Relaxed structures from a DFT study of an In vacancy near the interface of pseudomorphic In0.5Ga0.5As on InP(001)

They can include metastable forms and reference structures, such as a clean host or a free molecule. Learned potentials proposed many of the starting structures, and made any amorphous part.

A periodic cell (As56Ga24In71P40, net moment 1 μB), relaxed in r2SCAN:
191
Lattice="11.8138 0 0 0 11.8138 0 0 0 35.5036" pbc="T T T"
As 4.342 1.579 0.788
As 10.244 1.572 0.799
As 7.409 4.341 0.787
As 1.499 4.354 0.797
As 4.343 7.486 0.798
As 10.253 7.48 0.787
As 1.502 10.251 0.788
As 7.409 10.251 0.796
In 5.864 0.006 2.234
In 5.873 5.907 2.232
In 11.774 5.918 2.247
In 11.775 11.81 2.235
Ga 2.923 2.969 2.264
Ga 8.813 2.954 2.274
Ga 2.916 8.874 2.272
Ga 8.827 8.857 2.264
As 1.558 1.478 3.703
As 7.443 1.472 3.734
As 4.272 4.457 3.729
As 10.157 4.455 3.722
As 1.563 7.386 3.731
As 7.47 7.368 3.718
As 10.174 10.343 3.722
As 4.258 10.373 3.731
Ga 2.899 0.037 5.198
In 5.846 2.964 5.22
In 11.77 2.965 5.161
Ga 2.922 5.928 5.202
Ga 8.798 5.901 5.213
In 5.861 8.859 5.165
In 11.77 8.862 5.207
Ga 8.801 11.801 5.177
As 10.165 1.474 6.613
As 1.542 4.447 6.638
As 7.441 10.335 6.647
As 4.217 1.512 6.71
As 7.429 4.449 6.712
As 10.183 7.349 6.673
As 4.282 7.401 6.67
As 1.54 10.389 6.662
In 5.841 0.004 8.112
In 11.718 0.018 8.129
Ga 8.801 2.904 8.094
Ga 8.799 8.834 8.093
Ga 2.913 8.906 8.101
Ga 2.858 3.029 8.183
In 5.798 5.903 8.216
In 11.803 5.897 8.162
As 7.415 1.498 9.576
As 10.235 4.302 9.607
As 7.497 7.357 9.597
As 1.551 7.455 9.556
As 10.155 10.309 9.552
As 4.241 10.384 9.598
As 1.397 1.575 9.67
As 4.136 4.488 9.72
In 5.904 8.897 11.029
Ga 8.814 11.811 10.962
Ga 2.875 0.051 11.101
In 5.832 2.993 11.064
As 11.778 3.06 11.143
Ga 8.917 5.909 11.085
In 11.741 8.854 11.05
Ga 2.697 5.992 11.221
As 10.27 1.498 12.348
As 4.22 1.549 12.545
As 7.502 4.438 12.482
As 4.331 7.4 12.488
As 1.579 10.312 12.5
As 7.54 10.344 12.491
As 10.427 7.183 12.56
In 0.772 5.436 13.434
In 0.043 0.035 13.941
Ga 8.969 3.025 13.9
Ga 8.966 8.773 13.882
In 5.915 0.034 13.96
Ga 2.82 3.039 14.037
In 5.921 5.921 13.966
Ga 2.994 8.85 13.962
As 10.484 4.492 15.176
As 7.592 1.519 15.341
As 1.621 7.29 15.283
As 10.25 10.308 15.348
As 4.342 4.41 15.423
As 7.567 7.399 15.38
As 4.357 10.313 15.407
As 1.604 1.469 15.477
Ga 9.016 5.879 16.701
Ga 2.992 5.936 16.826
In 0.05 8.789 16.787
Ga 8.899 11.803 16.804
In 5.985 2.94 16.878
In 11.793 2.982 16.875
In 5.967 8.848 16.892
Ga 3.001 11.773 16.863
As 7.559 4.536 18.242
As 4.416 1.379 18.302
As 10.299 1.368 18.302
As 1.579 4.522 18.297
As 4.418 7.283 18.317
As 10.324 7.273 18.274
As 1.566 10.364 18.282
As 7.494 10.436 18.306
In 8.908 8.843 19.848
In 8.89 2.944 19.862
In 2.989 2.954 19.858
In 0.043 5.898 19.902
In 5.985 5.885 19.878
In 2.991 8.839 19.88
In 0.04 11.784 19.883
In 5.944 11.807 19.919
P 1.502 1.482 21.349
P 7.408 1.496 21.374
P 4.49 4.405 21.35
P 10.376 4.403 21.362
P 1.5 7.392 21.378
P 7.42 7.397 21.359
P 4.467 10.31 21.372
P 10.379 10.304 21.361
In 2.994 5.891 22.824
In 8.892 5.896 22.831
In 2.977 11.808 22.831
In 8.892 11.802 22.827
In 0.029 2.938 22.857
In 5.932 2.947 22.874
In 5.938 8.846 22.864
In 0.027 8.851 22.873
P 4.443 1.466 24.332
P 10.355 1.464 24.327
P 1.508 4.427 24.321
P 7.411 4.435 24.332
P 4.449 7.37 24.329
P 10.353 7.371 24.333
P 1.503 10.341 24.332
P 7.412 10.338 24.327
In 2.968 2.946 25.814
In 8.878 2.945 25.81
In 0.021 5.895 25.806
In 5.924 5.899 25.814
In 2.971 8.852 25.81
In 8.876 8.852 25.813
In 0.015 11.807 25.813
In 5.923 11.805 25.809
P 1.484 1.474 27.295
P 7.391 1.474 27.292
P 4.44 4.428 27.294
P 10.35 4.428 27.291
P 1.485 7.38 27.291
P 7.391 7.381 27.295
P 4.441 10.335 27.293
P 10.347 10.335 27.294
In 0.003 2.949 28.775
In 5.91 2.948 28.775
In 2.957 5.902 28.776
In 8.866 5.901 28.775
In 0.004 8.854 28.774
In 5.91 8.855 28.775
In 2.957 11.809 28.776
In 8.863 11.809 28.775
P 4.42 1.486 30.259
P 10.327 1.485 30.256
P 1.478 4.423 30.257
P 7.386 4.423 30.257
P 4.421 7.392 30.257
P 10.328 7.391 30.258
P 1.478 10.33 30.257
P 7.385 10.329 30.257
In 5.898 5.905 31.719
In 11.805 5.903 31.72
In 5.897 11.81 31.719
In 11.804 11.812 31.719
In 2.942 2.953 31.761
In 8.851 2.95 31.759
In 2.945 8.859 31.759
In 8.851 8.857 31.759
P 1.45 1.459 33.225
P 7.361 1.455 33.222
P 4.418 4.459 33.224
P 10.328 4.453 33.224
P 1.455 7.364 33.221
P 7.361 7.364 33.225
P 4.42 10.363 33.224
P 10.326 10.363 33.223
In 2.93 0.003 34.731
In 5.884 2.953 34.677
In 11.79 2.953 34.691
In 2.931 5.912 34.735
In 8.839 5.904 34.731
In 5.885 8.86 34.685
In 11.792 8.86 34.679
In 8.837 11.812 34.734

A periodic cell (As56Ga24In71P40, charge +1), relaxed in r2SCAN:
191
Lattice="11.8138 0 0 0 11.8138 0 0 0 35.5036" pbc="T T T"
As 4.332 1.577 0.794
As 10.239 1.566 0.8
As 1.501 4.34 0.797
As 7.374 4.347 0.811
As 4.328 7.476 0.806
As 10.245 7.472 0.78
As 1.491 10.247 0.807
As 7.404 10.242 0.79
In 11.766 -0.001 2.248
In 11.781 5.918 2.226
Ga 8.815 8.84 2.247
In 5.857 11.807 2.215
Ga 2.908 2.951 2.275
Ga 8.811 2.96 2.254
In 5.818 5.892 2.269
Ga 2.902 8.854 2.28
As 1.552 1.472 3.736
As 7.445 1.471 3.706
As 10.179 4.445 3.699
As 7.46 7.355 3.711
As 10.178 10.305 3.712
As 4.253 10.362 3.717
As 4.179 4.464 3.788
As 1.547 7.366 3.752
In 5.843 8.844 5.144
Ga 8.791 11.767 5.112
Ga 2.906 0.006 5.197
In 5.813 2.944 5.159
In 0.001 3.028 5.18
Ga 8.866 5.931 5.161
In 11.77 8.838 5.229
Ga 2.782 5.894 5.324
As 10.238 1.409 6.546
As 7.453 4.459 6.615
As 7.418 10.363 6.603
As 4.211 1.511 6.687
As 10.195 7.332 6.699
As 4.267 7.375 6.652
As 1.555 10.357 6.678
As 1.306 4.523 6.895
Ga 8.544 2.623 7.735
Ga 8.793 8.873 8.006
Ga 2.833 3.018 8.127
In 5.87 5.926 8.136
Ga 2.891 8.824 8.108
In 5.82 11.801 8.095
In 11.775 0.007 8.163
In 11.282 5.805 8.643
As 1.515 7.318 9.536
As 7.513 7.417 9.52
As 10.222 10.262 9.537
As 7.489 1.452 9.562
As 4.301 4.406 9.566
As 4.272 10.307 9.572
As 1.556 1.498 9.693
Ga 9.21 6.003 10.695
As 0.028 3.018 10.913
In 5.976 3.025 11.039
Ga 2.921 5.892 10.97
In 5.934 8.869 11.028
Ga 8.965 11.81 10.955
In 0.085 8.884 11.051
Ga 3.011 11.807 11.084
As 7.744 4.531 12.265
As 10.439 1.521 12.383
As 1.557 4.297 12.425
As 4.418 1.469 12.474
As 4.346 7.319 12.452
As 10.282 7.4 12.46
As 1.67 10.341 12.518
As 7.564 10.383 12.457
Ga 8.972 3.02 13.805
Ga 3.018 2.897 13.915
In 0.014 5.878 13.927
In 6.06 5.885 13.853
Ga 3.03 8.822 13.923
Ga 8.91 8.874 13.899
In 0.101 0.004 13.991
In 5.98 11.81 13.989
As 7.624 1.543 15.32
As 4.397 4.407 15.31
As 1.669 1.51 15.434
As 10.261 4.396 15.399
As 1.65 7.368 15.36
As 7.56 7.415 15.372
As 4.367 10.293 15.398
As 10.267 10.323 15.377
Ga 8.923 0.023 16.809
In 5.979 2.952 16.844
Ga 3.034 5.892 16.793
Ga 8.902 5.912 16.822
Ga 3.018 11.796 16.845
In 0.05 2.962 16.919
In 0.054 8.843 16.87
In 5.964 8.848 16.904
As 4.438 1.384 18.291
As 10.318 1.38 18.319
As 1.613 4.538 18.301
As 7.486 4.53 18.299
As 4.409 7.275 18.305
As 10.317 7.287 18.302
As 1.585 10.421 18.304
As 7.505 10.45 18.293
In 3.007 2.945 19.867
In 8.893 2.955 19.877
In 0.049 5.908 19.914
In 5.944 5.897 19.925
In 2.992 8.849 19.877
In 8.902 8.865 19.87
In 0.042 11.801 19.924
In 5.955 11.811 19.92
P 1.51 1.497 21.364
P 7.411 1.501 21.377
P 4.47 4.405 21.378
P 10.381 4.413 21.365
P 1.503 7.406 21.379
P 7.41 7.41 21.366
P 4.472 10.315 21.367
P 10.377 10.314 21.378
In 2.979 5.901 22.846
In 8.888 5.907 22.837
In 2.982 11.808 22.84
In 8.888 11.812 22.846
In 0.029 2.948 22.873
In 5.933 2.948 22.887
In 0.026 8.855 22.887
In 5.934 8.857 22.88
P 4.443 1.468 24.339
P 10.354 1.472 24.335
P 1.5 4.436 24.337
P 7.411 4.441 24.335
P 4.445 7.377 24.337
P 10.349 7.376 24.339
P 1.503 10.346 24.338
P 7.408 10.345 24.337
In 2.965 2.948 25.823
In 8.874 2.951 25.82
In 0.011 5.901 25.822
In 5.92 5.903 25.823
In 2.966 8.856 25.823
In 8.871 8.857 25.823
In 0.013 11.811 25.823
In 5.919 11.809 25.823
P 1.48 1.477 27.303
P 7.388 1.478 27.299
P 4.436 4.431 27.301
P 10.343 4.431 27.301
P 1.479 7.383 27.3
P 7.387 7.384 27.301
P 4.436 10.338 27.301
P 10.343 10.338 27.301
In 5.904 2.948 28.782
In 11.811 2.95 28.784
In 2.949 5.902 28.784
In 8.858 5.903 28.784
In 5.904 8.856 28.783
In 11.811 8.855 28.783
In 2.951 11.809 28.784
In 8.857 11.81 28.783
P 4.415 1.484 30.265
P 10.321 1.485 30.263
P 1.469 4.424 30.268
P 7.38 4.422 30.263
P 4.414 7.392 30.263
P 10.321 7.391 30.266
P 1.473 10.33 30.264
P 7.378 10.33 30.265
In 5.889 5.902 31.72
In 11.792 5.902 31.731
In 5.888 11.808 31.727
In 11.798 11.811 31.721
In 2.935 2.949 31.764
In 8.843 2.949 31.763
In 2.936 8.857 31.764
In 8.842 8.856 31.764
P 1.445 1.454 33.231
P 7.353 1.454 33.23
P 4.413 4.455 33.226
P 10.313 4.45 33.237
P 1.447 7.362 33.23
P 7.35 7.36 33.228
P 4.411 10.359 33.234
P 10.32 10.362 33.225
In 11.783 2.948 34.689
In 5.875 2.95 34.68
In 2.924 5.903 34.732
In 8.815 5.898 34.738
In 5.872 8.85 34.687
In 11.785 8.863 34.681
In 2.919 11.808 34.738
In 8.832 11.809 34.729

A periodic cell (As56Ga24In71P40, charge -1, net moment 2 μB), relaxed in r2SCAN:
191
Lattice="11.8138 0 0 0 11.8138 0 0 0 35.5036" pbc="T T T"
As 4.401 1.56 0.797
As 10.301 1.559 0.791
As 1.548 4.346 0.808
As 7.452 4.333 0.776
As 4.391 7.466 0.783
As 10.304 7.476 0.793
As 1.55 10.244 0.78
As 7.466 10.245 0.797
In 5.927 5.9 2.235
In 0.027 11.807 2.249
In 5.951 0.008 2.262
Ga 2.964 2.934 2.278
Ga 8.872 2.952 2.262
In 0.028 5.93 2.269
Ga 2.974 8.857 2.26
Ga 8.897 8.867 2.285
As 1.618 1.452 3.73
As 7.571 1.457 3.743
As 4.33 4.431 3.71
As 10.22 4.445 3.701
As 1.613 7.419 3.746
As 7.536 7.361 3.708
As 4.335 10.336 3.698
As 10.251 10.35 3.744
In 5.94 2.945 5.181
In 11.767 2.918 5.18
Ga 2.968 5.904 5.169
Ga 8.887 5.908 5.199
In 5.944 8.858 5.17
Ga 2.97 11.757 5.195
Ga 8.967 0.032 5.267
In 0.049 8.93 5.281
As 4.33 1.445 6.609
As 1.588 4.41 6.585
As 4.351 7.353 6.616
As 7.551 10.329 6.634
As 7.548 4.412 6.663
As 10.253 7.366 6.673
As 10.416 1.377 6.802
As 1.582 10.465 6.772
Ga 2.977 8.862 8.022
Ga 2.758 2.754 8.062
Ga 8.925 2.873 8.063
In 0.043 5.859 8.114
In 5.893 5.852 8.126
Ga 8.961 8.929 8.134
In 5.919 11.782 8.078
In 0.696 0.575 8.636
As 10.416 10.531 9.414
As 7.486 1.485 9.539
As 4.2 4.327 9.474
As 1.588 7.415 9.531
As 7.547 7.367 9.524
As 4.333 10.28 9.522
As 10.245 4.367 9.644
As 11.756 2.803 10.847
Ga 2.763 11.776 10.777
Ga 2.886 5.842 10.919
Ga 8.914 11.798 10.896
In 5.828 2.932 10.978
Ga 8.828 5.903 11.048
In 5.916 8.808 10.995
In 11.747 8.9 10.955
As 4.183 1.408 12.343
As 10.234 1.576 12.399
As 1.401 4.345 12.353
As 4.255 7.325 12.429
As 1.567 10.315 12.439
As 7.497 10.377 12.417
As 7.418 4.434 12.452
As 10.193 7.397 12.457
Ga 2.869 2.902 13.804
In 0.007 0.021 13.88
In 5.835 0.012 13.859
Ga 8.818 3.005 13.887
In 5.85 5.91 13.949
In 11.756 5.897 13.919
Ga 2.917 8.835 13.875
Ga 8.821 8.885 13.878
As 7.469 1.496 15.328
As 4.22 4.374 15.328
As 10.189 10.348 15.34
As 1.567 1.503 15.382
As 10.172 4.415 15.398
As 1.567 7.382 15.366
As 7.471 7.423 15.372
As 4.279 10.302 15.352
Ga 8.822 0.009 16.785
In 5.862 2.951 16.825
Ga 2.914 5.883 16.799
Ga 8.819 5.924 16.814
In 11.783 8.872 16.836
Ga 2.932 11.804 16.793
In 11.779 2.951 16.878
In 5.872 8.868 16.871
As 4.343 1.377 18.287
As 10.233 1.375 18.297
As 1.51 4.521 18.309
As 7.401 4.524 18.281
As 4.331 7.275 18.288
As 10.247 7.303 18.291
As 1.514 10.43 18.288
As 7.424 10.44 18.294
In 8.825 2.96 19.849
In 5.885 0.005 19.901
In 11.789 -0.001 19.898
In 2.934 2.947 19.857
In 5.878 5.908 19.901
In 11.785 5.917 19.902
In 2.928 8.857 19.851
In 8.836 8.869 19.858
P 1.45 1.494 21.364
P 7.355 1.501 21.367
P 4.415 4.406 21.366
P 10.317 4.411 21.359
P 1.449 7.407 21.367
P 7.355 7.405 21.362
P 4.416 10.313 21.36
P 10.324 10.316 21.368
In 8.844 0.005 22.829
In 2.935 5.908 22.829
In 8.841 5.911 22.828
In 2.938 11.813 22.827
In 5.889 2.956 22.87
In 11.795 2.958 22.861
In 5.89 8.863 22.866
In 11.797 8.863 22.87
P 4.41 1.467 24.33
P 10.319 1.472 24.328
P 1.467 4.437 24.328
P 7.376 4.439 24.33
P 4.411 7.376 24.328
P 10.317 7.376 24.33
P 1.47 10.344 24.331
P 7.376 10.345 24.328
In 5.898 0.002 25.814
In 11.805 0.004 25.812
In 2.943 2.955 25.812
In 8.851 2.956 25.813
In 5.897 5.91 25.814
In 11.804 5.909 25.814
In 2.944 8.861 25.813
In 8.851 8.863 25.814
P 1.47 1.476 27.293
P 7.378 1.476 27.292
P 4.426 4.429 27.291
P 10.332 4.43 27.292
P 1.47 7.383 27.293
P 7.377 7.383 27.292
P 4.426 10.336 27.292
P 10.334 10.338 27.292
In 2.952 0 28.779
In 8.86 0.003 28.78
In 5.905 2.956 28.779
In 11.811 2.955 28.778
In 2.952 5.909 28.779
In 8.858 5.908 28.779
In -0.001 8.864 28.78
In 5.905 8.861 28.778
P 4.427 1.482 30.254
P 10.335 1.484 30.257
P 1.483 4.421 30.253
P 7.392 4.421 30.257
P 4.428 7.39 30.256
P 10.334 7.39 30.254
P 1.486 10.329 30.258
P 7.392 10.328 30.253
In 0.009 0.005 31.729
In 5.914 0 31.723
In 0.006 5.907 31.723
In 5.914 5.909 31.727
In 2.957 2.953 31.76
In 8.867 2.955 31.767
In 2.962 8.861 31.767
In 8.866 8.861 31.762
P 7.387 1.45 33.219
P 1.483 1.459 33.227
P 4.443 4.449 33.216
P 10.355 4.452 33.224
P 1.481 7.356 33.219
P 7.389 7.362 33.222
P 4.45 10.357 33.222
P 10.353 10.358 33.217
In 2.973 0.002 34.741
In 8.877 0 34.738
In 5.913 2.95 34.683
In 0.015 2.96 34.701
In 2.963 5.9 34.738
In 8.877 5.911 34.741
In 0.014 8.861 34.685
In 5.925 8.864 34.696

A periodic cell (As56Ga24In71P40, charge -2, net moment 1 μB), relaxed in r2SCAN:
191
Lattice="11.8138 0 0 0 11.8138 0 0 0 35.5036" pbc="T T T"
As 10.264 1.542 0.816
As 4.355 1.56 0.777
As 1.502 4.337 0.793
As 7.408 4.334 0.806
As 10.263 7.45 0.776
As 4.34 7.463 0.803
As 1.506 10.232 0.799
As 7.42 10.238 0.786
In 5.882 11.808 2.242
Ga 2.931 2.941 2.267
Ga 8.848 2.957 2.292
In 5.851 5.884 2.279
In 11.78 5.896 2.271
Ga 2.907 8.837 2.302
Ga 8.838 8.832 2.26
In 11.782 11.77 2.293
As 1.587 1.457 3.708
As 7.48 1.456 3.709
As 4.224 4.435 3.745
As 10.189 4.439 3.745
As 7.472 7.369 3.703
As 10.203 10.248 3.743
As 4.273 10.346 3.712
As 1.558 7.351 3.762
Ga 8.851 11.773 5.149
In 0.048 2.981 5.216
In 5.872 2.961 5.179
Ga 8.822 5.94 5.219
In 5.865 8.85 5.183
Ga 2.921 11.803 5.206
Ga 2.832 5.847 5.302
In 11.751 8.747 5.324
As 10.206 1.446 6.545
As 7.484 4.419 6.619
As 4.262 7.381 6.646
As 7.46 10.356 6.617
As 4.271 1.486 6.655
As 1.564 10.336 6.677
As 10.221 7.199 6.817
As 1.359 4.548 6.852
Ga 2.893 3.045 8.041
Ga 8.829 8.842 8.03
In 11.761 0.04 8.096
In 5.94 0.07 8.132
Ga 9.159 3.152 8.06
In 5.919 5.932 8.077
Ga 2.859 8.791 8.163
In 10.918 5.219 8.799
As 1.378 7.178 9.376
As 7.637 1.597 9.457
As 4.33 4.429 9.535
As 7.475 7.447 9.55
As 10.221 10.306 9.533
As 4.27 10.379 9.523
As 1.576 1.548 9.615
As 0.078 3.131 10.799
Ga 9.154 6.032 10.785
Ga 8.919 0.075 10.916
Ga 2.899 5.958 10.868
In 0.088 8.823 10.936
Ga 2.988 0.034 11.039
In 6.017 3.003 10.962
In 5.892 8.933 10.986
As 10.396 1.583 12.344
As 7.669 4.545 12.315
As 4.401 1.512 12.44
As 1.578 4.364 12.374
As 4.315 7.363 12.414
As 1.621 10.349 12.449
As 7.549 10.415 12.435
As 10.255 7.489 12.49
Ga 8.936 3.026 13.786
In 5.998 5.914 13.829
In 0.047 0.037 13.899
In 5.956 0.028 13.938
Ga 2.989 2.936 13.868
In 11.802 5.909 13.866
Ga 2.991 8.859 13.867
Ga 8.897 8.94 13.903
As 7.587 1.56 15.328
As 4.349 4.441 15.313
As 1.624 7.393 15.337
As 1.642 1.514 15.386
As 10.244 4.423 15.375
As 7.532 7.44 15.355
As 4.34 10.321 15.37
As 10.249 10.386 15.387
Ga 2.99 0.004 16.805
Ga 8.896 0.061 16.805
In 5.941 2.979 16.813
Ga 2.995 5.922 16.773
Ga 8.881 5.935 16.786
In 0.028 8.868 16.828
In 0.035 2.977 16.864
In 5.938 8.873 16.864
As 4.408 1.403 18.28
As 10.305 1.417 18.317
As 7.466 4.547 18.285
As 1.583 4.551 18.291
As 4.388 7.302 18.296
As 10.299 7.309 18.288
As 1.565 10.436 18.291
As 7.48 10.466 18.289
In 2.982 2.962 19.844
In 8.881 8.879 19.845
In 0.024 0.006 19.897
In 5.93 0.016 19.896
In 8.875 2.982 19.857
In 0.023 5.922 19.89
In 5.927 5.918 19.896
In 2.973 8.87 19.855
P 1.494 1.51 21.362
P 7.396 1.515 21.368
P 4.456 4.419 21.367
P 10.363 4.43 21.368
P 1.487 7.417 21.369
P 7.396 7.421 21.362
P 4.455 10.33 21.364
P 10.362 10.327 21.368
In 2.967 0.007 22.827
In 8.874 0.01 22.826
In 2.966 5.913 22.827
In 8.872 5.92 22.827
In 0.013 2.96 22.86
In 5.92 2.962 22.869
In 0.012 8.868 22.868
In 5.919 8.869 22.864
P 4.435 1.477 24.332
P 10.344 1.478 24.331
P 1.492 4.444 24.33
P 7.4 4.448 24.332
P 4.435 7.384 24.331
P 10.341 7.386 24.334
P 1.493 10.353 24.332
P 7.4 10.353 24.33
In 0.004 0.002 25.816
In 5.912 0.003 25.814
In 2.957 2.956 25.814
In 8.865 2.957 25.814
In 0.004 5.908 25.814
In 5.91 5.91 25.815
In 2.958 8.862 25.815
In 8.864 8.865 25.814
P 1.478 1.48 27.294
P 7.384 1.48 27.294
P 4.432 4.433 27.294
P 10.341 4.433 27.295
P 1.476 7.385 27.294
P 7.384 7.387 27.294
P 4.434 10.34 27.294
P 10.34 10.339 27.295
In 5.902 2.95 28.782
In 11.811 2.951 28.782
In 2.947 5.903 28.784
In 8.856 5.905 28.783
In 5.904 8.859 28.782
In 11.808 8.855 28.785
In 2.95 11.812 28.784
In 8.855 11.81 28.782
P 4.418 1.482 30.26
P 10.326 1.48 30.253
P 1.475 4.419 30.26
P 7.382 4.421 30.255
P 4.418 7.389 30.254
P 10.324 7.387 30.262
P 1.476 10.327 30.256
P 7.382 10.327 30.259
In 5.894 5.901 31.729
In 11.798 5.894 31.737
In 5.895 11.805 31.735
In 11.802 11.807 31.73
In 2.941 2.946 31.776
In 8.85 2.945 31.764
In 2.942 8.853 31.767
In 8.846 8.853 31.775
P 1.454 1.446 33.226
P 7.368 1.449 33.219
P 4.422 4.449 33.223
P 10.325 4.434 33.226
P 1.457 7.355 33.218
P 7.359 7.353 33.224
P 4.421 10.349 33.224
P 10.329 10.355 33.222
In 5.896 2.947 34.694
In 11.791 2.933 34.711
In 2.929 5.897 34.748
In 8.834 5.887 34.746
In 5.881 8.845 34.705
In 11.795 8.848 34.695
In 2.93 11.796 34.75
In 8.845 11.808 34.749

A periodic cell (As56Ga24In71P40, charge -3), relaxed in r2SCAN:
191
Lattice="11.8138 0 0 0 11.8138 0 0 0 35.5036" pbc="T T T"
As 4.375 1.567 0.789
As 10.283 1.566 0.791
As 1.529 4.342 0.791
As 7.436 4.34 0.789
As 4.373 7.471 0.787
As 10.281 7.477 0.79
As 1.531 10.245 0.789
As 7.438 10.251 0.787
In 5.911 0.005 2.26
Ga 2.949 2.949 2.284
Ga 8.862 2.958 2.285
In 5.9 5.903 2.26
In 11.81 5.909 2.263
Ga 2.95 8.853 2.283
Ga 8.861 8.868 2.283
In 0.002 11.812 2.263
As 1.6 1.464 3.725
As 7.516 1.468 3.723
As 4.295 4.439 3.722
As 10.212 4.442 3.725
As 1.598 7.372 3.729
As 7.509 7.374 3.712
As 4.303 10.347 3.712
As 10.214 10.349 3.729
Ga 8.885 0.024 5.233
In -0.001 2.953 5.225
In 5.905 2.954 5.208
Ga 2.927 5.883 5.233
Ga 8.856 5.916 5.22
In -0.001 8.86 5.229
In 5.906 8.86 5.197
Ga 2.956 11.804 5.221
As 4.308 7.374 6.642
As 7.504 10.346 6.641
As 4.312 1.469 6.653
As 10.231 1.484 6.695
As 1.582 4.421 6.694
As 7.5 4.437 6.652
As 10.237 7.356 6.676
As 1.576 10.363 6.676
In 5.915 0.006 8.143
In 5.897 5.901 8.143
Ga 2.932 8.843 8.12
Ga 8.881 8.877 8.118
In 0.092 0.111 8.243
Ga 2.889 2.857 8.193
Ga 8.924 3.049 8.192
In 11.721 5.794 8.242
As 7.523 1.492 9.563
As 4.289 4.414 9.564
As 1.584 7.35 9.565
As 7.511 7.397 9.559
As 4.302 10.323 9.559
As 10.229 10.369 9.565
As 1.447 1.696 9.8
As 10.365 4.21 9.799
Ga 2.895 0.068 10.924
Ga 8.918 5.838 10.923
In 5.907 2.954 11.028
In 0 8.86 11.022
In 5.907 8.861 11.035
Ga 8.952 0.1 11.088
Ga 2.862 5.808 11.089
As 10.436 1.714 12.229
As 1.378 4.195 12.23
As 4.304 1.457 12.47
As 7.509 4.451 12.47
As 10.225 7.34 12.462
As 4.295 7.354 12.46
As 1.587 10.38 12.462
As 7.52 10.368 12.46
In 11.734 0.108 13.82
Ga 8.942 2.886 13.786
Ga 2.872 3.022 13.787
In 0.08 5.8 13.821
In 5.912 0.009 13.937
In 5.902 5.9 13.937
Ga 2.938 8.866 13.873
Ga 8.876 8.855 13.873
As 1.599 1.505 15.342
As 10.214 4.403 15.342
As 1.584 7.386 15.347
As 10.23 10.336 15.347
As 7.534 1.519 15.362
As 4.28 4.39 15.362
As 7.513 7.413 15.382
As 4.301 10.309 15.382
Ga 2.936 0.015 16.773
Ga 8.863 -0.001 16.776
In 0 2.954 16.82
In 5.907 2.955 16.833
Ga 2.951 5.91 16.776
Ga 8.878 5.894 16.774
In 0 8.862 16.821
In 5.907 8.861 16.861
As 4.365 1.381 18.291
As 10.276 1.382 18.291
As 1.537 4.527 18.291
As 7.449 4.529 18.291
As 4.362 7.283 18.301
As 10.275 7.292 18.289
As 1.538 10.432 18.289
As 7.451 10.44 18.301
In 2.952 2.957 19.834
In 8.861 2.952 19.835
In 2.95 8.864 19.84
In 8.863 8.86 19.84
In 5.904 0.005 19.888
In 11.812 0 19.883
In 0 5.91 19.882
In 5.909 5.904 19.889
P 1.47 1.5 21.365
P 7.377 1.501 21.369
P 4.435 4.408 21.369
P 10.343 4.41 21.365
P 1.469 7.407 21.369
P 7.378 7.407 21.369
P 4.435 10.316 21.369
P 10.344 10.316 21.369
In 2.952 0.002 22.816
In 8.86 0.001 22.817
In 2.953 5.908 22.816
In 8.861 5.907 22.816
In 0 2.955 22.855
In 5.906 2.954 22.858
In 0 8.861 22.859
In 5.907 8.861 22.858
P 4.423 1.47 24.333
P 10.331 1.47 24.332
P 1.482 4.439 24.332
P 7.389 4.439 24.333
P 4.424 7.377 24.333
P 10.33 7.376 24.333
P 1.482 10.347 24.333
P 7.389 10.346 24.333
In -0.001 0.001 25.807
In 5.906 0.001 25.808
In 2.953 2.955 25.807
In 8.86 2.954 25.807
In 0 5.908 25.808
In 5.906 5.908 25.808
In 2.953 8.861 25.807
In 8.86 8.861 25.807
P 1.475 1.478 27.294
P 7.382 1.478 27.294
P 4.431 4.431 27.294
P 10.338 4.431 27.294
P 1.475 7.384 27.294
P 7.381 7.385 27.294
P 4.431 10.338 27.294
P 10.338 10.338 27.294
In 2.953 0.001 28.777
In 8.86 0.001 28.778
In -0.001 2.954 28.777
In 5.906 2.954 28.777
In 2.952 5.907 28.778
In 8.86 5.908 28.777
In -0.001 8.861 28.777
In 5.906 8.861 28.777
P 4.424 1.485 30.255
P 10.331 1.486 30.256
P 1.481 4.423 30.256
P 7.388 4.424 30.255
P 4.424 7.392 30.255
P 10.331 7.392 30.256
P 1.482 10.33 30.256
P 7.388 10.33 30.255
In 0 0.001 31.727
In 5.906 0 31.727
In 5.906 5.908 31.727
In 11.812 5.907 31.727
In 2.952 2.953 31.767
In 8.86 2.955 31.767
In 2.953 8.861 31.767
In 8.86 8.861 31.767
P 1.471 1.455 33.221
P 7.377 1.456 33.218
P 4.435 4.453 33.218
P 10.341 4.454 33.221
P 1.47 7.361 33.219
P 7.377 7.362 33.219
P 4.435 10.36 33.219
P 10.342 10.361 33.219
In 2.953 -0.001 34.748
In 8.861 0.003 34.745
In -0.001 2.954 34.697
In 5.906 2.954 34.695
In 2.951 5.905 34.745
In 8.858 5.909 34.748
In -0.001 8.861 34.695
In 5.906 8.861 34.697
